Computed values

* SnGeS4, sheet: PBE+D3(BJ) CBM depth below vacuum 5.5 eV
* zinc-blende InN(110), 8.8-Å-thick slab: PBE (remark: doubtful: it includes the strain energy of another functional's geometry) surface energy γ 1.3 J m⁻²
* trigonal SiGe (P-3m1), neutral germanium vacancy (V_Ge) (next to 1 Ge and 3 Si), -1.2% biaxial (0001) strain, 32-atom supercell, Si-rich conditions: PBEsol energy of formation 2.8 eV
* Pb3SiC2 (P3m1), sheet, 1 layer: rev-vdW-DF2 (remark: doubtful) mean density of states in a window of roughly ±0.2 eV centred on EF 0.274 states/eV per atom